Calculated properties

r2SCAN meta-GGA run on MoAl4 in Cm finished: formation energy per atom = -0.26 eV per atom
r2SCAN meta-GGA run on Ru2VIn in Fm-3m finished: average volume per atom = 14.8 Å^3/atom
HSE06 hybrid DFT run on Cs2Cu3ZrF12 in R-3m finished: calculated E_gap = 4.73 eV
r2SCAN+U run on Li4MnFe3O8 in C2/m finished: formation energy per atom = -1.97 eV per atom